{"formula": "atomic carbon adsorbed on ruthenium (0001) with CO preadsorbed at 3.9 per nm²", "case": "cell cross-section 1.02 nm^2", "xc": "rev-vdW-DF2", "d_min(C–Ru), adsorbate C to surface Ru [Å]": 1.90}